Computed values

We ran rev-vdW-DF2 on surface reaction Si3H8* → SiH3SiH2* + SiH3* over Si-terminated tetragonal WSi2(112) pre-covered by 8.0 Cl atoms per square nanometre (in-plane cell area 1.24 nm²) (remark: the layer has a lower arrangement that the search missed; the surface itself rearranges; counts from the reactant's rearranged layer; the top may be too high, as its layer is in a higher form than the reactant's; may include a further rebuilding of the surface) and found that its Si–Si distance at the transition state (breaking bond) is 2.70 angstrom, its absolute value of the transition-state imaginary frequency, frozen slab is 117 cm^-1, its total net Bader charge of the adsorbed species in the TS geometry is 0.29 e and its zero-point vibrational energy correction to the forward reaction barrier is 0.03 eV.
When the reaction Si2H6* → 2 SiH3* on Si-terminated tetragonal MoSi2(112) precovered with 1.8 C6H6 per nm² (1.65 nm² cell) is calculated with rev-vdW-DF2, the Si–Si distance at the transition state (breaking bond) is 2.57 angstrom, the absolute value of the transition-state imaginary frequency, frozen slab is 242 cm^-1, the total net Bader charge of the adsorbed species in the TS geometry is -0.20 e and the zero-point vibrational energy correction to the forward reaction barrier is -0.03 eV.